Calculated properties

nickel monoaluminide (NiAl) (No. 221), O adatom on the (110) surface, O at the terrace centre of unreconstructed vicinal (5 4 -1) (terraces 10.5 Å, step line [1-11]), one O every 9.9 Å of step, coordination 1 Al + 2 Ni, all of the terrace; PBEsol (remark: not checked against measurements; on a coarse k-mesh; may be a saddle); energy relative to the most stable mid-terrace site 0.68 eV